{"formula": "ordered Si0.5Sn0.5", "sg": "Cm", "xc": "r²SCAN", "volume [A^3/atom]": 27.1}
{"formula": "SnO", "case": "atomically thin sheet, +1% uniaxial strain along a shortest lattice vector, other dimensions held", "xc": "r²SCAN", "electron affinity (EA) [eV]": 2.34}
{"formula": "ScInSe3", "sg": "R-3c", "xc": "PBE", "me* [m0]": 0.45}
{"formula": "Al2LuLaO6", "sg": "R32", "case": "+2% uniaxial strain along [0001]", "xc": "PBEsol", "strain averaged over the two transverse directions [%]": -0.353}
{"formula": "L12 Ir3Zr", "sg": "Pm-3m", "case": "+1% biaxial strain in the (001) plane", "xc": "LDA", "DOS within ~0.2 eV of EF [states/eV per atom]": 0.726, "mean magnitude of the group velocity on the Fermi surface [10⁵ m/s]": 4.981}
{"formula": "GaCu2ScO4", "sg": "P-3m1", "xc": "MACE-MPA-0 (machine-learned potential)", "c44 [GPa]": 25.57, "Voigt-Reuss-Hill Poisson ratio ν_VRH": 0.344, "longitudinal wave speed cL in a polycrystal [km/s]": 6.120, "speed of sound (shear waves, polycrystal) [km/s]": 2.984, "ΘD (elastic) [K]": 431.0}
{"formula": "CrF2", "sg": "P2_1/c", "xc": "PBE+D3(BJ)", "net magnetic moment μ [Bohr magnetons per atom]": 1.33}
{"formula": "AlN", "sg": "F-43m", "xc": "WC", "calculated band gap [eV]": 3.22, "lab value": "band gap 5.34 eV (zinc blende, indirect)"}
{"formula": "Ti2HfBa3O9", "sg": "P4/mmm", "case": "at 6 GPa", "xc": "PBEsol", "me* [m0]": 0.61}
{"formula": "Ni3IrSi4", "sg": "Pm", "xc": "PET-OMat-S (machine-learned potential)", "ΔEf [eV/atom]": -0.53}
{"formula": "ordered Na0.5Li0.5S", "sg": "P6_3/mmc", "case": "+0.75% biaxial strain in the (0001) plane", "xc": "HSE06", "calculated band gap [eV]": 2.07}
{"formula": "NaLiTa2O6", "sg": "R3", "xc": "PBE", "remark": "doubtful", "me* [m0]": 2.61}
{"formula": "SnPdCuAg", "sg": "R3m", "xc": "PBEsol", "DOS within ~0.2 eV of EF [states/eV per atom]": 0.332}
{"formula": "HfSi2GeO8", "sg": "P2/m", "xc": "MACE-MPA-0+D3(BJ) (machine-learned potential)", "isotropic shear modulus μ (Hill approximation) [GPa]": 156.1, "polycrystalline Young's modulus (Hill) [GPa]": 389.6, "Voigt-Reuss-Hill Poisson ratio ν_VRH": 0.248, "longitudinal wave speed cL in a polycrystal [km/s]": 8.498, "speed of sound (shear waves, polycrystal) [km/s]": 4.920, "ΘD (elastic) [K]": 772.0}
{"formula": "SnGaFe6", "sg": "P-6m2", "case": "no spin", "xc": "LDA", "remark": "doubtful: it includes the strain energy of another functional's geometry", "energy difference E − E(FM start) [meV per Fe atom]": 238.5}
{"formula": "K5NI2", "sg": "P4/mmm", "xc": "PBEsol", "remark": "doubtful: it includes the strain energy of another functional's geometry", "ΔEf [eV/atom]": -0.54}